| compound | space group | system | theory | remark | result |
|---|---|---|---|---|---|
| hafnium nitride | #225 | isolated 0.23 nm thick (100) slab, 1 atomic layer | RPBE on rescaled r2SCAN geometries | functionals differ widely on its moments | maximum atomic magnetic moment 0.32 μ_B; minimum local magnetic moment (negative if antiparallel to the largest) -0.03 μ_B; net total of the atom-resolved magnetic moments (2-atom cell) 0.29 μ_B |
| TaN | Fm-3m | free-standing 0.59 nm diameter [110] nanowire, 8 atoms per repeat, as Ta4N4 | PBEsol on rescaled r2SCAN geometries | - | maximum atomic magnetic moment 0.29 μ_B; minimum local magnetic moment (negative if antiparallel to the largest) -0.29 μ_B; net total of the atom-resolved magnetic moments (8-atom cell) 0.00 μ_B |
| Al2Sc | #227 | isolated 0.62 nm thick (110) slab, 5 atomic layers, both faces Al-terminated | RPBE on rescaled r2SCAN geometries | functionals differ widely on its moments | maximum atomic magnetic moment 0.00 μ_B |
| Rh | Fm-3m | cleavage through a sheet of Ni on Rh sites in the (111) plane, 4.0 Ni per nm² or 1 per 4 primitive cells of the plane, neutral cell, cut between atomic planes 2.19 Å apart | r²SCAN | r2SCAN probably overstates the clean faces' magnetism | largest local moment μ_max in the unrelaxed, widely separated halves 1.14 μ_B |
| NbAs | I41md | free-standing 0.69 nm thick (100) film, 4 atomic layers | r²SCAN | magnetic here, unlike the bulk, perhaps spuriously; functionals differ widely on its moments; another spin state competes | maximum atomic magnetic moment 0.16 μ_B; minimum local magnetic moment (negative if antiparallel to the largest) 0.00 μ_B; net total of the atom-resolved magnetic moments (16-atom cell) 0.58 μ_B |